DFT results

At the N12-SX level, HfSnPt2Se8 (P2/m) (+2.4% uniaxial strain along [100]) shows a calculated Eg (direct) of 1.326 eV.